Computed values

## zincblende gallium arsenide in F-43m, Pt-on-Ga substitution (Pt_Ga), +1 charge state, spin-1, near-Cs symmetry
DD-PBE0 on HSE06 geometries results
remark: the ground state is unsure; sensitive to the k-mesh
total spin population on the As atoms: 1.10 electrons
total spin population on the Ga atoms: 0.35 electrons
total spin population on the Pt atoms: 0.55 electrons

## wurtzite gallium nitride, complex of a Fe-on-Ga substitution and an As-on-N substitution (Fe_Ga–As_N), charge state +1, S = 2, approximately C_3v symmetry
r2SCAN on HSE06 geometries results
remark: may be spin-contaminated
total spin population on the As atoms: -0.14 electrons
total spin population on the Fe atoms: 3.43 electrons
total spin population on the Ga atoms: 0.12 electrons
total spin population on the N atoms: 0.59 electrons